DFT results

We ran r2SCAN on r2SCAN+rVV10 geometries on a free-standing (100) film of 3 cation layers cut from antipolar orthorhombic (Pbca) ZrO2 (indexed on a 10.1 × 5.3 × 5.1 Å cell, bare) (remark: not checked against measurements) and found that its energy of the crystal that it was cut from relative to the bulk monoclinic (P21/c) phase is 39.8 meV per cation.
When a substrate-free HfO2 film with a thickness of 8 cation layers, cut parallel to the (101) plane of the polar Pca21 crystal (polar axis [001], 3 HCl added to each side of the 36 Å² surface cell, positive and negative refer to the as-cut polarization) is calculated with one-shot HSE06 on r2SCAN+rVV10 orbitals and geometries (remark: not checked against measurements), the energy of the crystal that it was cut from relative to the bulk monoclinic (P21/c) phase is 71.9 meV per cation.
We ran LDA on r2SCAN+rVV10 geometries on a substrate-free Hf0.5Zr0.5O2 film 7 cation layers thick, cut parallel to the (110) plane of the tetragonal P42/nmc crystal (bare slab with cations ordered in alternating Hf and Zr planes, Miller indices for a 3.6 × 3.6 × 5.2 Å cell) (remark: not checked against measurements) and found that its energy of the crystal that it was cut from relative to the bulk monoclinic (P21/c) phase is 84.7 meV per cation.